DFT results

1. TiTe5 (Cmcm, No. 63), 2D slab, 2 monolayers: rVV10 calculated band gap 0.00 eV
2. Pd3CuAgSb (Pm): HISS calculated band gap 0.00 eV
3. Zr3InC (C2/m), (110) surface, 8.4 Å film: HSE06 calculated band gap 0.00 eV
4. Fr3RbAg4 (Pmmm, No. 47): r2SCAN+SOC calculated band gap 0.00 eV